Simulation summary

Compound & Symmetry & Theory & Real part of the dielectric constant at a wavelength of 633 nm & ε2 at 633 nm \\
\hline
Sc2Fe3Pt & P63/mmc, No. 194 & r2SCAN meta-GGA & -6.2 & 19 \\